| Crystal | Symmetry | Case | Functional | Result |
|---|---|---|---|---|
| Cs2NpNb3O12 | #166 | 237Np Mössbauer spectrum | r2SCAN | Np isomer shift relative to NpAl2 -83 mm/s; quadrupole coupling eQV_zz at the Np site 5.57 mm/s; electric field gradient (EFG) Vzz at neptunium nuclei 2.85 ×10²¹ V/m²; Np quadrupolar asymmetry parameter ηQ 0.00 |
| CaNiNpO6 | #15 | 237Np Mössbauer spectrum | r2SCAN | Np isomer shift relative to NpAl2 -82 mm/s |